DFT results

Ba8La15O32Sc(10-11) (space group R-3m) | r2SCAN | specific surface energy: 0.71 J m-2
AuCu7(110) (space group Fm-3m) | r2SCAN | specific surface energy: 1.64 J m-2